Simulation summary

gas-phase reaction Zr(NiPr2)(OMe)3 → Zr(NHiPr)(OMe)3 + propene by ωB97M(2)//PBE0-D3(BJ) (remark: not checked against measurements) → ΔH(298 K) of reaction 73.0 kJ mol⁻¹